{"formula": "amorphous SiO2 with 4.1 F/nm²", "case": "etch step (*O)2SiF2 + F(g) → (*O)SiF3 + *O• (F• breaking the Si-O back bond, from the Si side), site with one Si atom initially bonded to two F (1.56, 1.58 Å) and two O (1.60, 1.61 Å), 1.45 nm² surface cell", "xc": "HSE06-D3(BJ)//r2SCAN+rVV10 with a ωB97M-V cluster correction", "remark": "not checked against measurements; one patch of a glass that a learned potential made; one site of one small amorphous model; the surface is metastable, as it has a lower form", "E_ads before reaction (negative = bound) [eV]": -0.03, "reaction energy relative to the separated reactants [eV]": -0.68}
{"formula": "bare a-InGaZnO4 surface", "case": "C atom (bonded to H, 2 C and Pt, and to Zn of the surface) of intact adsorbed Pt(MeCp)Me3, surface concentration Γ = 0.86 nm⁻²", "xc": "r2SCAN on r2SCAN+rVV10 geometries", "remark": "one small patch, and a learned potential made the glass", "net Bader charge of the carbon atom in the ground state [e]": -0.28, "final-state partial charge on C from Bader analysis, including the charge of the core hole [e]": -1.28, "Bader electrons gained by the adsorbate upon core-hole creation (overestimates the charge transfer)": 0.16}
{"formula": "an isolated pair of neutral Li and Ar atoms", "case": "lowest electronic state found, relative to the separate atoms", "xc": "scalar-relativistic Hartree-Fock", "remark": "not checked against measurements", "interaction energy ΔE_int at 0.6 Å [eV]": 112.3, "interaction energy ΔE_int at 0.7 Å [eV]": 75.30, "interaction energy ΔE_int at 0.8 Å [eV]": 53.36, "interaction energy ΔE_int at 0.9 Å [eV]": 38.20, "interaction energy ΔE_int at 1 Å [eV]": 26.90, "interaction energy ΔE_int at 1.1 Å [eV]": 18.57}
{"formula": "amorphous In-Ga oxide (In:Ga = 3:1)", "case": "O atom (bonded to 3 In and 1 Ga; 3.23 Å from the defect) at interstitial H (charge -1; as a hydroxyl; nearest metals In at 2.6 Å, In at 2.6 Å, In at 2.7 Å, Ga at 2.8 Å and Ga at 2.9 Å)", "xc": "HSE06 on r2SCAN geometries", "remark": "such values missed their lab check; a learned potential made the glass; it may ionize in a larger cell; metals trap two of the electrons, and in HSE06 such forms are almost never as stable as charge +1", "C_Q(¹⁷O) [MHz]": 3.92}
{"formula": "gas-phase reaction TaCl(NH2)4 → Ta(NH2)4 + Cl", "xc": "a collision-limit estimate on PBE0-D3(BJ)", "remark": "not checked against measurements", "log10 of the upper limit to the high-pressure-limit rate constant (s⁻¹) at 200 °C": -30.0, "log10 of the upper limit to the high-pressure-limit rate constant (s⁻¹) at 300 °C": -21.8, "log10 of the upper limit to the high-pressure-limit rate constant (s⁻¹) at 400 °C": -16.1}
{"formula": "gas-phase electron-impact dissociative ionization HfS + e⁻ → S⁺ + Hf + 2e⁻", "xc": "ωB97M-V//ωB97X-D3(BJ)", "remark": "not checked against measurements; includes a large, rough spin-orbit shift; an atom's spin-orbit lowering may be too small", "0 K thermochemical threshold energy [eV]": 16.26}
{"formula": "single Sn atom on free-standing monolayer 1H-TaS2 with one S of the top layer substituted by O", "xc": "rev-vdW-DF2", "remark": "not checked against measurements", "ΔE‡ for downward passage through the sheet, relative to the landing site on the upper face [eV]": 5.53, "activation energy for passing through the sheet from below, starting from the landing site [eV]": 5.48}
{"formula": "GaAs (F-43m) with Sn on 6.25% of the Ga sites (1.4×10²¹ cm⁻³)", "case": "periodic array of neutral dopants, at the undoped r2SCAN lattice", "xc": "r²SCAN", "remark": "not checked against measurements; rough, as the carriers share unlike valleys", "calculated lattice-strain component of ΔEg upon doping [eV]": -0.205}